rev-vdW-DF2 predicts that MoH2Cp2 adsorbed on Mo/N-terminated β-Mo2N(001) (remark: this method missed its lab check on binding energies) has a harmonic free energy of adsorption at 10 Pa (200 °C) of -2.58 eV, a harmonic free energy of adsorption at 10 Pa (300 °C) of -2.28 eV and a harmonic free energy of adsorption at 10 Pa (400 °C) of -1.99 eV.

harmonic transition-state theory on rev-vdW-DF2 predicts that the reaction cyclo[CH(SiI)CHCHCHCH]* → cyclo[CH(Si)CHCHCHCH]* + I* on Si-terminated PtSi(011) (axes b < a < c) (remark: this method missed its lab check on barriers; the saddle has no imaginary mode on a rigid slab) has a log10 of the forward rate constant in s⁻¹ (200 °C) of 7.9, a log10 of the forward rate constant in s⁻¹ (300 °C) of 8.7, a log10 of the forward rate constant in s⁻¹ (400 °C) of 9.3 and a log10 of the backward rate constant in s⁻¹ (300 °C, per site at unit coverages) of 6.7.